Calculated properties

| compound | symmetry | system | method | remark | result |
|---|---|---|---|---|---|
| α-quartz GeO2 | - | magnesium incorporated on the germanium sublattice (Mg_Ge), net charge +2, spin quantum number 2, approx. C1 local symmetry | DD-PBE0 on HSE06 geometries | a lower, rearranged state exists; the ground state is unsure | net unpaired spin on all germanium atoms combined -0.04 electrons; net unpaired spin on all magnesium atoms combined -0.01 electrons; net unpaired spin on all oxygen atoms combined 4.04 electrons |
| alpha-quartz SiO2 | P3_221 | germanium-zirconium pair (Ge_Si–Zr_Si), charge state -1, total spin 1/2, approximate point group C1 | HSE06 | a lower, rearranged state exists | net unpaired spin on all germanium atoms combined 0.54 electrons; net unpaired spin on all oxygen atoms combined 0.44 electrons; net unpaired spin on all silicon atoms combined 0.02 electrons; net unpaired spin on all zirconium atoms combined 0.00 electrons |